Task: estimate the transition-state theory on optB88-vdW//r2SCAN+rVV10 (no better than guessing on published processes) result for the initial uptake of (2,4-dimethylpentadienyl)(ethylcyclopentadienyl)ruthenium after the inhibitor butanal (100 Pa; a layer with a one-molecule gap in each cell wherever it stays) on pristine Ru(0001) compared to a-SiO₂ with a surface OH density of 4.1 per nm² (under 10 Pa of precursor) (remark: r2SCAN+rVV10 missed its lab check on sticking probabilities; first steps on ideal surfaces, not a film's selectivity; one patch of a glass that a learned potential made; the slab has a lower form; this approach missed its lab check on selectivity; uptake on Ru(0001) may be too high; uptake on SiO2 is rough).
Answer: base-10 logarithm of the uptake rate on Ru(0001) relative to SiO₂ at 250 °C 2.5 and base-10 logarithm of the uptake rate on Ru(0001) relative to SiO₂ at 350 °C 1.2